{"formula": "Li2SbNbO6", "sg": "R-3", "case": "+2% uniaxial strain along [11-20]", "xc": "DFT-r2SCAN", "remark": "doubtful", "electron effective mass [m0]": 0.71}
{"formula": "ordered Sc0.6Ga0.4N", "sg": "C2/m, no. 12", "case": "under biaxial strain of -2.25% in the (001) plane", "xc": "DFT-PBEsol", "electron effective mass [m0]": 0.41}
{"formula": "Cu2 Se1", "sg": "Pn-3m, no. 224", "case": "under an applied pressure of 1.5 GPa", "xc": "PBEsol+D3", "electron effective mass [m0]": 0.24}
{"formula": "Al1 Ga1 Lu2 O6", "sg": "Cm, no. 8", "xc": "DFT-PBEsol", "electron effective mass [m0]": 0.35}
{"formula": "Hf1 O6 Sr2 Ti1", "sg": "I4/m, no. 87", "xc": "r2SCAN+rVV10", "remark": "doubtful", "electron effective mass [m0]": 0.83}
{"formula": "Al2 In1 N8 Sc3 Y2", "sg": "Pmm2, no. 25", "case": "+5.4% [100]/[010] shear strain", "xc": "DFT-PBEsol", "electron effective mass [m0]": 0.32}
{"formula": "HfPtS4", "sg": "P2/m", "xc": "PBE+D3(BJ)", "electron effective mass [m0]": 0.45}
{"formula": "Hf2 O9 Sn1 Sr3", "sg": "P-3m1, no. 164", "case": "under biaxial strain of -1.6% in the (0001) plane", "xc": "WC", "electron effective mass [m0]": 0.41}
{"formula": "ordered Mg0.5Zn0.5S5", "sg": "C2/m, no. 12", "case": "lattice parameters set to MgCdS10 values", "xc": "GLLB-SC", "electron effective mass [m0]": 0.70}
{"formula": "La2LuAl3O9", "sg": "Cmmm", "xc": "DFT-r2SCAN", "electron effective mass [m0]": 0.53}
{"formula": "As1 Mn1 Na1", "sg": "P4/nmm, no. 129", "xc": "DFT-PBEsol", "remark": "doubtful: the gap is so narrow that the bands may be inverted", "electron effective mass [m0]": 1.72}
{"formula": "O6 Pb2 Sn1 Zr1", "sg": "P4mm, no. 99", "xc": "DFT-r2SCAN", "electron effective mass [m0]": 0.36}
{"formula": "ordered Ge0.5Sn0.5I2", "case": "two-dimensional structure, -0.75% in-plane biaxial strain", "xc": "PBE+D3(BJ)", "electron effective mass [m0]": 0.26}
{"formula": "Cr1 Li1 O2", "sg": "C2/m, no. 12", "xc": "RPBE", "remark": "doubtful", "electron effective mass [m0]": 1.80}
{"formula": "ordered Ge1.5Si1.5N4", "sg": "P-6, no. 174", "case": "(0001)-plane biaxial strain: -3%, cell clamped out of plane", "xc": "DFT-PBEsol", "electron effective mass [m0]": 0.41}
{"formula": "LaYO3", "sg": "P-3m1", "case": "-1.6% biaxial strain in the (0001) plane", "xc": "r2SCAN+D3(BJ)", "remark": "doubtful", "electron effective mass [m0]": 1.09}